Simulation summary

compound & symmetry & theory & result \\
\hline
Ca$_{7}$FeTe$_{8}$ & P3m1, no. 156 & r²SCAN & volumetric mass density 4.40 g/cm3; signed distance to the hull of all other phases (positive above) 63 meV/atom; cohesion energy 3.98 eV per atom \\
BaCaSi & P4/nmm & PBE & V/N 33.7 Å³/atom \\